Relaxed structures from a DFT study of Mo substituting for Ni at the Σ11 (113)[1-10] symmetric tilt grain boundary in fluorite NiSi2

They can include metastable forms and reference structures, such as a clean host or a free molecule. Learned potentials proposed many of the starting structures, and made any amorphous part.

A periodic cell (MoNi31Si64), relaxed in r2SCAN:
96
Lattice="10.7722 0 0 0 10.7722 0 0 0 10.7722" pbc="T T T"
Si 1.354 1.351 1.348
Si 9.418 1.351 1.348
Si 4.035 4.032 1.347
Si 6.734 4.032 1.347
Si 4.035 6.742 1.347
Si 6.734 6.739 1.347
Si 1.352 9.423 1.348
Si 9.416 9.423 1.347
Si 3.984 1.401 1.402
Si 6.785 1.402 1.4
Si 1.325 4.061 1.352
Si 9.446 4.06 1.351
Si 1.324 6.712 1.351
Si 9.445 6.712 1.351
Si 3.981 9.373 1.399
Si 6.787 9.372 1.4
Ni 0 2.699 2.695
Ni 2.687 5.387 2.694
Ni 8.082 5.385 2.694
Ni 10.769 8.075 2.694
Ni 2.629 0 2.753
Ni 8.139 0.002 2.752
Ni 5.383 2.755 2.752
Ni 5.384 8.019 2.75
Si 4.033 1.351 4.031
Si 6.735 1.352 4.031
Si 1.345 4.04 4.037
Si 9.425 4.04 4.037
Si 1.345 6.734 4.037
Si 9.423 6.732 4.036
Si 4.034 9.422 4.029
Si 6.734 9.423 4.029
Si 1.324 1.356 4.06
Si 9.447 1.355 4.058
Si 4.03 4.063 4.058
Si 6.738 4.061 4.059
Si 4.03 6.712 4.058
Si 6.739 6.711 4.057
Si 1.322 9.417 4.058
Si 9.446 9.419 4.059
Ni 5.385 0.001 5.384
Ni 10.771 0.001 5.384
Ni 2.688 2.699 5.385
Ni 8.083 2.699 5.384
Ni 5.385 5.387 5.384
Ni 10.771 5.387 5.384
Ni 2.687 8.075 5.383
Ni 8.082 8.074 5.383
Si 1.323 1.355 6.709
Si 4.035 1.351 6.738
Si 6.735 1.351 6.738
Si 9.447 1.356 6.709
Si 1.346 4.042 6.731
Si 9.425 4.04 6.731
Si 4.03 4.062 6.71
Si 6.739 4.062 6.709
Si 1.345 6.733 6.731
Si 4.031 6.713 6.709
Si 6.739 6.71 6.709
Si 9.424 6.733 6.73
Si 1.323 9.418 6.709
Si 4.034 9.421 6.737
Si 6.736 9.422 6.737
Si 9.445 9.418 6.708
Ni 2.63 -0.001 8.016
Ni 8.14 0.001 8.015
Ni 5.385 2.754 8.018
Ni 5.386 8.018 8.015
Ni 0 2.699 8.074
Ni 2.688 5.388 8.074
Ni 8.082 5.386 8.073
Ni 10.77 8.075 8.073
Si 1.353 1.351 9.421
Si 3.982 1.402 9.368
Si 6.788 1.401 9.368
Si 9.418 1.351 9.419
Si 4.035 4.034 9.421
Si 6.734 4.032 9.421
Si 1.324 4.062 9.416
Si 9.446 4.062 9.416
Si 1.323 6.713 9.416
Si 4.035 6.742 9.42
Si 6.734 6.741 9.42
Si 9.445 6.712 9.416
Si 1.351 9.422 9.419
Si 3.984 9.371 9.368
Si 6.785 9.373 9.365
Si 9.416 9.423 9.42
Mo 5.385 0.001 10.77
Ni 10.771 0.001 10.77
Ni 2.632 2.754 10.77
Ni 8.138 2.753 10.769
Ni 5.385 5.387 10.77
Ni 10.771 5.387 10.77
Ni 2.631 8.02 10.771
Ni 8.137 8.019 10.77

A periodic cell (MoNi31Si64), relaxed in r2SCAN:
96
Lattice="10.7722 0 0 0 10.7722 0 0 0 10.7722" pbc="T T T"
Ni -0.001 0.003 0.01
Ni 2.639 2.75 0.042
Ni 8.134 2.751 0.042
Ni -0.001 5.388 0.012
Ni 5.385 5.388 0.009
Ni 2.636 8.025 0.04
Ni 8.132 8.024 0.04
Si 4.094 1.297 1.259
Si 6.677 1.294 1.26
Si 4.091 9.478 1.26
Si 6.679 9.482 1.261
Si 1.338 1.355 1.36
Si 9.434 1.357 1.36
Si 4.032 4.049 1.36
Si 1.329 4.06 1.374
Si 6.739 4.051 1.361
Si 9.442 4.058 1.375
Si 1.328 6.716 1.375
Si 4.032 6.728 1.359
Si 6.738 6.724 1.36
Si 9.442 6.718 1.374
Si 1.337 9.421 1.36
Si 9.432 9.42 1.359
Ni 2.716 0.001 2.667
Ni 8.057 0.003 2.668
Ni 0.001 2.699 2.704
Ni 5.386 2.674 2.668
Ni 2.689 5.388 2.704
Ni 8.083 5.388 2.705
Ni 5.387 8.103 2.667
Ni 10.771 8.077 2.703
Si 1.354 1.349 4.02
Si 9.418 1.349 4.019
Si 4.035 1.351 4.035
Si 6.736 1.353 4.035
Si 4.039 4.036 4.019
Si 6.731 4.035 4.02
Si 1.334 4.053 4.034
Si 9.437 4.053 4.034
Si 1.335 6.724 4.033
Si 4.037 6.742 4.019
Si 6.732 6.742 4.019
Si 9.435 6.724 4.034
Si 1.351 9.428 4.018
Si 4.036 9.424 4.035
Si 6.734 9.425 4.034
Si 9.418 9.428 4.019
Ni 5.386 0.001 5.367
Ni 10.77 0.002 5.361
Ni 2.661 2.727 5.358
Ni 8.108 2.725 5.357
Ni 5.384 5.389 5.362
Ni 10.77 5.389 5.385
Ni 2.66 8.052 5.357
Ni 8.106 8.052 5.356
Si 1.335 1.355 6.724
Si 3.956 1.429 6.665
Si 6.812 1.431 6.666
Si 9.435 1.358 6.725
Si 9.43 4.048 6.73
Si 1.338 4.051 6.73
Si 4.03 4.052 6.724
Si 6.738 4.053 6.723
Si 1.337 6.728 6.73
Si 4.031 6.727 6.724
Si 6.738 6.725 6.725
Si 9.43 6.73 6.729
Si 3.956 9.345 6.667
Si 6.814 9.348 6.667
Si 1.335 9.422 6.724
Si 9.433 9.421 6.724
Ni 2.624 0.001 8.089
Mo 5.384 0.003 8.139
Ni 8.144 0.005 8.089
Ni 10.771 2.704 8.08
Ni 5.383 2.762 8.087
Ni 2.684 5.389 8.079
Ni 8.084 5.389 8.079
Ni 5.384 8.015 8.09
Ni 10.769 8.075 8.08
Si 1.339 1.366 9.443
Si 9.431 1.364 9.444
Si 4.023 4.05 9.442
Si 6.747 4.047 9.442
Si 1.331 4.055 9.427
Si 9.438 4.058 9.426
Si 1.33 6.721 9.426
Si 4.023 6.727 9.443
Si 6.747 6.729 9.443
Si 9.438 6.719 9.427
Si 1.338 9.411 9.443
Si 9.431 9.414 9.443
Si 3.963 1.423 9.552
Si 6.805 1.426 9.552
Si 3.964 9.353 9.553
Si 6.805 9.356 9.556

A periodic cell (MoNi41Si84), relaxed in r2SCAN with the first 21 atoms held:
126
Lattice="5.7128 -6.3158 0 5.7128 6.3158 0 0 0 23.3645" pbc="T T T"
Si 3.197 -3.366 0
Si 7.006 -3.366 0
Si 5.135 -1.866 0
Si 8.944 -1.866 0
Ni 1.745 0.496 0
Ni 5.553 0.496 0
Ni 9.362 0.496 0
Si 5.102 2.95 0
Si 7.039 4.45 0
Si 3.672 -0.09 1.33
Si 7.48 -0.09 1.33
Si 11.289 -0.09 1.33
Ni 3.865 -2.356 1.942
Ni 7.674 -2.356 1.942
Ni 5.769 3.96 1.942
Ni 3.865 -2.356 21.422
Ni 7.674 -2.356 21.422
Ni 5.769 3.96 21.422
Si 3.672 -0.09 22.034
Si 7.48 -0.09 22.034
Si 11.289 -0.09 22.034
Si 1.863 1.627 2.088
Si 5.67 1.627 2.086
Si 9.482 1.629 2.09
Si 5.741 -2.885 3.046
Si 3.838 3.44 3.052
Si 7.648 3.437 3.052
Ni 5.692 -5.23 3.347
Ni 3.786 1.092 3.349
Ni 7.594 1.09 3.344
Si 3.805 -1.177 3.848
Si 7.617 -1.18 3.853
Si 5.716 5.135 3.856
Si 1.889 0.541 4.566
Si 5.698 0.54 4.561
Si 9.506 0.54 4.565
Ni 1.919 -1.71 5.12
Ni 5.706 -1.715 5.101
Ni 9.528 -1.71 5.123
Si 5.699 -4.018 5.347
Si 3.794 2.302 5.345
Si 7.607 2.3 5.344
Si 3.818 -2.291 6.309
Si 7.612 -2.284 6.284
Si 5.723 4.035 6.295
Ni 1.892 1.731 6.535
Ni 5.7 1.734 6.527
Ni 9.511 1.724 6.528
Si 1.921 -0.53 7.093
Si 5.698 -0.529 7.066
Si 9.526 -0.528 7.1
Si 5.703 -5.123 7.825
Si 3.806 1.156 7.777
Si 7.611 1.219 7.809
Ni 7.592 -1.062 8.238
Ni 3.826 -1.1 8.305
Ni 5.734 5.241 8.269
Si 3.794 -3.429 8.616
Si 7.616 -3.41 8.613
Si 5.656 2.913 8.604
Si 9.527 -1.724 9.472
Si 1.927 -1.568 9.58
Si 5.765 -1.616 9.568
Ni 5.691 -3.927 9.723
Ni 3.769 2.257 9.707
Ni 7.547 2.45 9.704
Si 7.711 0.192 10.217
Si 3.983 0.044 10.345
Si 0.152 0.11 10.34
Si 4.363 -4.404 11.683
Si 6.359 -2.945 11.681
Mo 9.555 -0.608 11.684
Ni 2.119 -0.486 11.681
Ni 5.953 -0.53 11.681
Si 2.486 1.847 11.683
Si 6.341 1.837 11.681
Si 4.489 3.251 11.684
Si 8.23 3.435 11.682
Si 3.982 0.043 13.022
Si 0.15 0.107 13.027
Si 7.709 0.188 13.148
Ni 5.694 -3.93 13.642
Ni 3.77 2.255 13.66
Ni 7.549 2.447 13.66
Si 1.928 -1.569 13.783
Si 5.766 -1.619 13.797
Si 9.526 -1.726 13.894
Si 3.795 -3.431 14.751
Si 7.616 -3.41 14.754
Si 5.657 2.91 14.762
Ni 3.826 -1.104 15.059
Ni 7.592 -1.064 15.128
Ni 5.734 5.237 15.095
Si 5.704 -5.127 15.539
Si 3.806 1.152 15.589
Si 7.612 1.217 15.557
Si 1.922 -0.531 16.273
Si 5.698 -0.53 16.3
Si 9.525 -0.529 16.265
Ni 1.891 1.729 16.83
Ni 5.7 1.731 16.839
Ni 9.512 1.723 16.836
Si 3.819 -2.293 17.056
Si 7.612 -2.286 17.082
Si 5.722 4.032 17.071
Si 5.699 -4.018 18.018
Si 3.794 2.302 18.02
Si 7.607 2.299 18.022
Ni 1.919 -1.71 18.244
Ni 9.527 -1.711 18.24
Ni 5.707 -1.715 18.265
Si 1.889 0.539 18.798
Si 5.699 0.538 18.804
Si 9.506 0.539 18.799
Si 3.805 -1.175 19.517
Si 7.618 -1.179 19.512
Si 5.714 5.135 19.508
Ni 5.692 -5.229 20.018
Ni 3.786 1.093 20.016
Ni 7.594 1.09 20.022
Si 5.741 -2.885 20.317
Si 3.838 3.439 20.311
Si 7.648 3.437 20.312
Si 1.862 1.627 21.277
Si 5.67 1.626 21.279
Si 9.481 1.629 21.275

A periodic cell (MoNi41Si84), relaxed in r2SCAN with the first 21 atoms held:
126
Lattice="5.7128 -6.3158 0 5.7128 6.3158 0 0 0 23.3645" pbc="T T T"
Si 3.197 -3.366 0
Si 7.006 -3.366 0
Si 5.135 -1.866 0
Si 8.944 -1.866 0
Ni 1.745 0.496 0
Ni 5.553 0.496 0
Ni 9.362 0.496 0
Si 5.102 2.95 0
Si 7.039 4.45 0
Si 3.672 -0.09 1.33
Si 7.48 -0.09 1.33
Si 11.289 -0.09 1.33
Ni 3.865 -2.356 1.942
Ni 7.674 -2.356 1.942
Ni 5.769 3.96 1.942
Ni 3.865 -2.356 21.422
Ni 7.674 -2.356 21.422
Ni 5.769 3.96 21.422
Si 3.672 -0.09 22.034
Si 7.48 -0.09 22.034
Si 11.289 -0.09 22.034
Si 1.863 1.623 2.095
Si 5.673 1.624 2.091
Si 9.493 1.623 2.096
Si 5.745 -2.881 3.075
Si 3.836 3.427 3.063
Si 7.648 3.435 3.062
Ni 7.604 1.081 3.345
Ni 5.708 -5.222 3.391
Ni 3.788 1.074 3.35
Si 3.817 -1.195 3.871
Si 7.615 -1.192 3.87
Si 5.717 5.139 3.852
Si 1.913 0.544 4.616
Si 5.704 0.515 4.561
Si 9.507 0.537 4.587
Ni 1.915 -1.719 5.14
Ni 9.525 -1.718 5.127
Ni 5.727 -1.734 5.16
Si 7.615 2.28 5.349
Si 5.728 -4.035 5.415
Si 3.806 2.282 5.356
Si 3.812 -2.312 6.338
Si 5.715 4.04 6.273
Si 7.648 -2.297 6.36
Ni 5.706 1.691 6.511
Ni 1.96 1.732 6.617
Ni 9.498 1.716 6.571
Si 5.721 -0.573 7.143
Si 1.943 -0.523 7.112
Si 9.515 -0.53 7.101
Si 5.728 -5.09 7.833
Si 7.591 1.156 7.825
Si 3.858 1.148 7.944
Ni 3.801 -1.183 8.341
Ni 5.73 5.295 8.267
Ni 7.66 -1.121 8.36
Si 5.685 2.966 8.458
Si 3.733 -3.506 8.697
Si 7.732 -3.482 8.774
Si 1.844 -1.687 9.563
Si 5.749 -1.647 9.605
Si 9.6 -1.578 9.606
Ni 7.363 2.342 9.744
Ni 5.686 -3.974 9.804
Mo 4.262 2.22 10.278
Si 5.722 -6.267 10.371
Si 3.73 -0.201 10.4
Si 7.615 0.133 10.353
Si 4.319 -4.361 11.7
Si 6.405 -2.868 11.687
Si 8.763 -2.52 11.703
Ni 1.862 -0.732 11.716
Ni 5.677 -0.386 11.65
Ni 9.474 -0.309 11.715
Si 2.199 1.501 11.657
Si 8.053 3.27 11.699
Si 5.986 1.917 12.054
Si 5.712 -6.256 13.018
Si 3.785 -0.012 12.991
Si 7.6 0.158 13.024
Ni 3.828 2.343 13.348
Ni 5.676 -3.942 13.581
Si 5.714 -1.602 13.743
Ni 7.484 2.351 13.712
Si 1.867 -1.679 13.833
Si 9.532 -1.572 13.777
Si 3.77 -3.447 14.72
Si 7.628 -3.44 14.667
Si 5.598 2.921 14.724
Ni 3.799 -1.09 15.021
Ni 7.619 -1.1 15.012
Ni 5.679 5.24 15.062
Si 3.796 1.203 15.425
Si 5.69 -5.115 15.523
Si 7.598 1.16 15.585
Si 5.704 -0.55 16.245
Si 1.892 -0.544 16.251
Si 9.494 -0.517 16.273
Ni 1.912 1.718 16.752
Ni 5.66 1.722 16.78
Ni 9.501 1.733 16.82
Si 3.799 -2.28 17.027
Si 7.608 -2.292 17.022
Si 5.69 4.031 17.05
Si 5.71 -4.027 17.983
Si 3.779 2.285 18.006
Si 7.58 2.29 17.994
Ni 1.891 -1.723 18.221
Ni 5.707 -1.72 18.219
Ni 9.501 -1.717 18.226
Si 1.892 0.539 18.759
Si 5.679 0.537 18.773
Si 9.499 0.539 18.789
Si 3.798 -1.191 19.497
Si 7.6 -1.184 19.503
Si 5.699 5.131 19.501
Ni 5.697 -5.229 19.992
Ni 3.776 1.08 20.011
Ni 7.58 1.09 19.999
Si 5.741 -2.879 20.295
Si 3.832 3.432 20.3
Si 7.642 3.439 20.299
Si 1.856 1.623 21.273
Si 5.663 1.624 21.271
Si 9.476 1.625 21.262

A periodic cell (MoNi41Si84), relaxed in r2SCAN with the first 21 atoms held:
126
Lattice="5.7128 -6.3158 0 5.7128 6.3158 0 0 0 23.3645" pbc="T T T"
Si 3.197 -3.366 0
Si 7.006 -3.366 0
Si 5.135 -1.866 0
Si 8.944 -1.866 0
Ni 1.745 0.496 0
Ni 5.553 0.496 0
Ni 9.362 0.496 0
Si 5.102 2.95 0
Si 7.039 4.45 0
Si 3.672 -0.09 1.33
Si 7.48 -0.09 1.33
Si 11.289 -0.09 1.33
Ni 3.865 -2.356 1.942
Ni 7.674 -2.356 1.942
Ni 5.769 3.96 1.942
Ni 3.865 -2.356 21.422
Ni 7.674 -2.356 21.422
Ni 5.769 3.96 21.422
Si 3.672 -0.09 22.034
Si 7.48 -0.09 22.034
Si 11.289 -0.09 22.034
Si 1.856 1.629 2.088
Si 5.667 1.626 2.094
Si 9.472 1.626 2.09
Si 5.739 -2.882 3.047
Si 3.841 3.429 3.045
Si 7.646 3.418 3.054
Ni 5.68 -5.23 3.342
Ni 3.777 1.087 3.345
Ni 7.588 1.076 3.345
Si 5.727 5.127 3.848
Si 3.797 -1.186 3.853
Si 7.62 -1.186 3.869
Si 1.879 0.486 4.529
Si 5.692 0.548 4.583
Si 9.496 0.546 4.582
Ni 1.912 -1.765 5.116
Ni 5.698 -1.693 5.098
Ni 9.558 -1.71 5.09
Si 5.695 -3.998 5.332
Si 3.773 2.302 5.343
Si 7.587 2.26 5.357
Si 3.828 -2.251 6.334
Si 7.617 -2.344 6.253
Si 5.719 4.043 6.338
Ni 1.861 1.627 6.47
Ni 5.668 1.744 6.535
Ni 9.509 1.771 6.526
Si 1.924 -0.578 7.072
Si 5.729 -0.53 7.127
Si 9.585 -0.507 7.07
Si 5.658 -5.159 7.815
Si 3.791 1.191 7.81
Si 7.588 1.189 7.827
Ni 3.781 -1.054 8.344
Ni 5.813 5.232 8.352
Si 7.476 -3.657 8.529
Mo 7.728 -1.252 8.478
Si 3.749 -3.407 8.622
Si 5.672 2.88 8.634
Si 1.957 -1.594 9.637
Si 5.608 -1.604 9.689
Ni 3.663 2.446 9.717
Ni 5.573 -4 9.779
Si 9.76 -1.524 9.78
Ni 7.55 2.392 9.777
Si 0.14 0.108 10.404
Si 3.901 0.154 10.361
Si 7.76 0.131 10.51
Si 6.255 -2.906 11.713
Ni 2.049 -0.436 11.728
Si 2.426 1.934 11.704
Si 6.304 1.88 11.703
Si 4.417 3.346 11.727
Si 8.211 3.428 11.715
Si 4.34 -4.416 11.766
Ni 5.774 -0.454 11.787
Ni 9.712 -0.424 11.854
Si 0.156 0.138 13.099
Si 3.897 0.134 13.083
Si 7.719 0.122 13.057
Ni 7.547 2.393 13.65
Ni 5.643 -3.918 13.678
Ni 3.725 2.392 13.67
Si 1.935 -1.587 13.816
Si 5.718 -1.591 13.837
Si 9.565 -1.605 13.851
Si 3.761 -3.403 14.786
Si 7.57 -3.388 14.78
Si 5.668 2.91 14.775
Ni 3.803 -1.062 15.098
Ni 7.623 -1.045 15.069
Ni 5.743 5.251 15.103
Si 5.7 -5.108 15.581
Si 3.789 1.207 15.576
Si 7.601 1.219 15.573
Si 1.911 -0.507 16.31
Si 5.712 -0.509 16.281
Si 9.526 -0.511 16.281
Ni 5.689 1.739 16.848
Ni 1.884 1.746 16.851
Ni 9.499 1.736 16.853
Si 3.809 -2.275 17.077
Si 7.62 -2.264 17.063
Si 5.721 4.039 17.076
Si 5.691 -4.007 18.031
Si 3.788 2.309 18.032
Si 7.594 2.307 18.032
Ni 5.718 -1.7 18.244
Ni 9.524 -1.701 18.242
Ni 1.909 -1.707 18.263
Si 1.885 0.547 18.81
Si 5.691 0.548 18.809
Si 9.502 0.546 18.812
Si 3.81 -1.171 19.518
Si 7.615 -1.173 19.514
Si 5.708 5.144 19.516
Ni 5.687 -5.222 20.026
Ni 3.781 1.094 20.026
Ni 7.589 1.091 20.024
Si 5.742 -2.873 20.314
Si 3.838 3.443 20.313
Si 7.646 3.436 20.322
Si 1.859 1.629 21.282
Si 5.667 1.63 21.28
Si 9.476 1.629 21.279

A slab (MoNi41Si84), relaxed in r2SCAN with the first 21 atoms held:
126
Lattice="5.7128 -6.3158 0 5.7128 6.3158 0 0 0 35.05" pbc="T T F"
Ni 3.911 -2.376 16.39
Ni 7.72 -2.376 16.39
Ni 5.816 3.94 16.39
Si 3.719 -0.104 16.989
Si 7.528 -0.104 16.989
Si 5.624 6.212 16.989
Si 3.239 -3.394 18.323
Si 7.047 -3.394 18.323
Si 5.179 -1.893 18.329
Si 8.988 -1.893 18.329
Ni 1.791 0.472 18.328
Ni 5.599 0.472 18.328
Ni 9.408 0.472 18.328
Si 5.143 2.922 18.323
Si 7.084 4.423 18.329
Si 3.718 -0.099 19.673
Si 7.527 -0.099 19.673
Si 5.623 6.217 19.673
Ni 3.9 -2.373 20.252
Ni 7.709 -2.373 20.252
Ni 5.804 3.943 20.252
Si 5.751 -2.816 6.495
Si 3.846 3.5 6.494
Si 7.655 3.5 6.494
Ni 1.943 -0.483 6.906
Ni 5.751 -0.484 6.907
Ni 9.56 -0.483 6.907
Si 1.937 1.874 7.082
Si 5.745 1.874 7.082
Si 9.554 1.874 7.082
Si 5.752 -6.231 7.937
Si 3.848 0.085 7.937
Si 7.656 0.085 7.937
Ni 5.746 -3.959 8.574
Ni 3.842 2.357 8.574
Ni 7.651 2.357 8.574
Si 1.94 -1.661 8.809
Si 5.749 -1.661 8.809
Si 9.558 -1.661 8.809
Si 3.842 -3.406 9.693
Si 7.651 -3.407 9.693
Si 5.747 2.909 9.693
Ni 3.846 -1.091 10.036
Ni 7.655 -1.091 10.036
Ni 5.75 5.225 10.036
Si 5.742 -5.144 10.488
Si 3.838 1.172 10.487
Si 7.646 1.172 10.487
Si 1.941 -0.552 11.231
Si 5.75 -0.552 11.231
Si 9.559 -0.552 11.231
Ni 1.931 1.723 11.745
Ni 5.74 1.723 11.744
Ni 9.548 1.723 11.745
Si 3.85 -2.286 12.029
Si 7.659 -2.287 12.029
Si 5.755 4.029 12.03
Si 5.74 -4.033 12.956
Si 3.836 2.282 12.956
Si 7.644 2.282 12.956
Ni 1.946 -1.727 13.212
Ni 5.754 -1.726 13.211
Ni 9.563 -1.727 13.212
Si 1.932 0.532 13.732
Si 5.74 0.532 13.731
Si 9.549 0.531 13.731
Si 3.847 -1.198 14.478
Si 7.655 -1.199 14.478
Si 5.751 5.117 14.478
Ni 5.734 -5.242 14.958
Ni 3.83 1.075 14.958
Ni 7.638 1.075 14.957
Si 5.787 -2.893 15.269
Si 3.883 3.422 15.27
Si 7.692 3.422 15.269
Si 1.905 1.607 16.231
Si 5.713 1.606 16.231
Si 9.521 1.606 16.231
Si 1.902 1.609 20.421
Si 5.711 1.614 20.421
Si 9.51 1.61 20.425
Si 5.776 -2.896 21.367
Si 3.872 3.425 21.386
Si 7.679 3.423 21.368
Ni 5.728 -5.237 21.689
Ni 3.831 1.086 21.69
Ni 7.624 1.084 21.708
Si 3.839 -1.191 22.165
Si 7.638 -1.195 22.171
Si 5.732 5.116 22.18
Si 1.931 0.537 22.916
Si 5.723 0.538 22.941
Si 9.545 0.532 22.921
Ni 1.938 -1.725 23.398
Ni 5.74 -1.734 23.425
Ni 9.532 -1.728 23.428
Si 5.731 -4.025 23.685
Si 3.842 2.278 23.717
Si 7.621 2.298 23.712
Si 3.817 -2.277 24.626
Si 5.746 4.003 24.606
Si 7.643 -2.266 24.661
Ni 5.736 1.714 24.92
Ni 9.562 1.743 24.89
Ni 1.911 1.757 24.865
Si 5.741 -0.611 25.367
Si 1.931 -0.535 25.385
Si 9.525 -0.539 25.398
Si 5.754 -5.14 26.135
Si 7.732 1.245 26.12
Si 3.694 1.285 26.258
Ni 5.723 5.235 26.467
Ni 3.787 -1.088 26.56
Ni 7.675 -1.1 26.662
Si 3.89 -3.406 27.047
Si 7.751 -3.418 27.082
Si 5.566 3.121 27.401
Mo 5.703 0.625 27.489
Si 5.68 -1.848 27.991
Si 1.901 -1.55 27.98
Si 9.651 -1.44 28.01
Ni 7.647 2.475 28.022
Ni 5.838 -4.047 28.055
Si 0.136 0.063 28.582
Si 7.974 0.326 28.584
Si 3.907 -0.397 28.853

A slab (MoNi41Si84), relaxed in r2SCAN with the first 21 atoms held:
126
Lattice="5.7128 -6.3158 0 5.7128 6.3158 0 0 0 35.05" pbc="T T F"
Ni 3.911 -2.376 16.39
Ni 7.72 -2.376 16.39
Ni 5.816 3.94 16.39
Si 3.719 -0.104 16.989
Si 7.528 -0.104 16.989
Si 5.624 6.212 16.989
Si 3.239 -3.394 18.323
Si 7.047 -3.394 18.323
Si 5.179 -1.893 18.329
Si 8.988 -1.893 18.329
Ni 1.791 0.472 18.328
Ni 5.599 0.472 18.328
Ni 9.408 0.472 18.328
Si 5.143 2.922 18.323
Si 7.084 4.423 18.329
Si 3.718 -0.099 19.673
Si 7.527 -0.099 19.673
Si 5.623 6.217 19.673
Ni 3.9 -2.373 20.252
Ni 7.709 -2.373 20.252
Ni 5.804 3.943 20.252
Si 5.75 -2.82 6.496
Si 3.846 3.496 6.496
Si 7.655 3.496 6.496
Ni 1.943 -0.487 6.908
Ni 5.751 -0.487 6.908
Ni 9.559 -0.487 6.908
Si 1.937 1.87 7.083
Si 5.745 1.87 7.083
Si 9.554 1.87 7.083
Si 5.752 -6.234 7.938
Si 3.848 0.082 7.938
Si 7.656 0.082 7.939
Ni 5.746 -3.963 8.575
Ni 3.842 2.353 8.576
Ni 7.651 2.353 8.575
Si 1.94 -1.665 8.81
Si 5.748 -1.665 8.81
Si 9.557 -1.665 8.81
Si 3.842 -3.41 9.695
Si 7.651 -3.41 9.695
Si 5.747 2.906 9.695
Ni 3.845 -1.094 10.037
Ni 7.654 -1.094 10.037
Ni 5.75 5.221 10.037
Si 5.742 -5.147 10.489
Si 3.838 1.169 10.489
Si 7.646 1.169 10.489
Si 1.941 -0.555 11.231
Si 5.749 -0.555 11.232
Si 9.558 -0.554 11.231
Ni 1.931 1.72 11.746
Ni 5.74 1.72 11.746
Ni 9.548 1.721 11.746
Si 3.85 -2.289 12.031
Si 7.659 -2.29 12.031
Si 5.754 4.026 12.031
Si 5.74 -4.034 12.956
Si 3.836 2.282 12.956
Si 7.645 2.281 12.957
Ni 1.946 -1.728 13.213
Ni 5.754 -1.728 13.213
Ni 9.563 -1.727 13.212
Si 1.933 0.53 13.734
Si 5.742 0.53 13.734
Si 9.55 0.53 13.733
Si 3.846 -1.198 14.478
Si 7.655 -1.199 14.478
Si 5.751 5.117 14.478
Ni 5.735 -5.241 14.96
Ni 3.831 1.075 14.959
Ni 7.64 1.074 14.96
Si 5.787 -2.894 15.271
Si 3.883 3.422 15.27
Si 7.692 3.422 15.271
Si 1.906 1.607 16.232
Si 5.713 1.607 16.232
Si 9.523 1.608 16.232
Si 1.89 1.61 20.423
Si 5.713 1.613 20.424
Si 9.515 1.616 20.431
Si 5.772 -2.895 21.37
Si 3.87 3.435 21.408
Si 7.683 3.419 21.371
Ni 5.729 -5.238 21.717
Ni 3.821 1.092 21.677
Ni 7.632 1.077 21.717
Si 3.835 -1.173 22.135
Si 7.659 -1.202 22.177
Si 5.729 5.115 22.178
Si 9.543 0.528 22.949
Si 1.939 0.565 22.963
Si 5.719 0.564 22.96
Ni 1.965 -1.702 23.379
Ni 5.712 -1.701 23.375
Ni 9.553 -1.74 23.48
Si 5.735 -4.005 23.711
Si 3.83 2.232 23.687
Si 7.637 2.31 23.712
Si 3.839 -2.268 24.598
Si 7.532 -2.238 24.59
Si 5.858 4.074 24.591
Ni 1.901 1.768 24.939
Ni 5.761 1.76 24.94
Ni 9.544 1.784 24.908
Si 1.964 -0.523 25.394
Si 5.715 -0.527 25.394
Si 9.551 -0.413 25.396
Mo 3.84 3.42 26.066
Si 5.729 -5.089 26.222
Si 7.652 1.227 26.22
Ni 3.839 -1.164 26.521
Ni 7.607 -1.033 26.531
Ni 5.784 5.284 26.53
Si 3.84 1.061 26.561
Si 3.839 -3.432 27.073
Si 7.504 -3.397 27.204
Si 5.882 2.928 27.214
Si 1.953 -1.622 28.004
Si 5.72 -1.627 28.002
Si 9.552 -1.216 27.978
Ni 5.699 -3.967 28.177
Ni 7.691 2.352 28.174
Si 0.111 0.11 28.615
Si 7.57 0.114 28.611
Si 3.841 -0.144 28.715
